Simulation summary

HSE06 ΔSCF on r²SCAN geometries predicts that a Ga atom (neighbours O at 1.88, 1.91 and 1.96 Å; H at 1.67 and 1.77 Å; nearest metal Zn at 3.04 Å; 1.67 Å from the defect) at an O vacancy holding two H (charge 0; as two H on metals; the missing O was bonded to 3 In and 1 Ga; nearest metals Ga at 1.7 Å, In at 2.1 Å, In at 2.3 Å, In at 2.6 Å and Zn at 3.4 Å) in InGaZnO<sub>4</sub> in the amorphous state (remark: not checked against measurements; a learned potential made the glass) has a core-level Ga 2p binding-energy shift (relative to its element's mean in the defect-free film) of 0.32 eV.
LAK ΔSCF on r²SCAN geometries predicts that a Ga atom (with a share of the trapped electrons; neighbours O at 1.87, 1.87 and 1.88 Å; nearest metal Ga at 2.36 Å; 4.85 Å from the defect) at an O vacancy holding one H (charge -1; as H on metal; the missing O was bonded to 3 Ga; nearest metals Ga at 1.6 Å, Ga at 1.9 Å, Ga at 2.4 Å, Ga at 3.2 Å and Ga at 3.5 Å) in Ga<sub>2</sub>O<sub>3</sub> in the amorphous state (remark: not checked against measurements; a learned potential made the glass; metals trap two of the electrons, and in HSE06 such forms are almost never as stable as charge +1; without the cell's charged background, about 0.2 eV higher per unit of positive charge) has a core-level Ga 2p binding-energy shift (relative to its element's mean in the defect-free film) of -0.67 eV.